{"compound": "ZrHfLiCsS₅", "space_group": "Cm", "method": "r2SCAN, of the electrons alone, at long wavelengths", "birefringence": 0.566, "refractive index": 2.222}